First-principles data

EuNb$_{4}$S$_{5}$ [P$\bar{6}$m2]
functional: DFT (r2SCAN)
formation enthalpy: -1.2 eV per atom

CeBr$_{3}$ [P6$_{3}$/m]
functional: r2SCAN+U
formation enthalpy: -2.2 eV per atom
observed: formation enthalpy -891.4 kJ/mol (298 K)

Cs$_{2}$Al$_{2}$As$_{2}$O$_{7}$ [Imm2]
functional: DFT (r2SCAN)
formation enthalpy: -2.3 eV per atom

Pb25O42 [Cm], no spin
functional: r2SCAN+rVV10
formation enthalpy: -1.0 eV per atom

Mn$_{9}$Be$_{4}$Al$_{3}$ [I4/mmm]
functional: DFT (r2SCAN)
formation enthalpy: -0.1 eV per atom

YbRu$_{2}$P$_{2}$ [I4/mmm]
functional: DFT (r2SCAN)
formation enthalpy: -1.1 eV per atom

MgMnCu$_{4}$ [F$\bar{4}$3m]
functional: DFT (r2SCAN)
formation enthalpy: -0.1 eV per atom

Ta$_{7}$S [P4/nmm], NSP calculation
functional: r2SCAN+rVV10
formation enthalpy: -0.3 eV per atom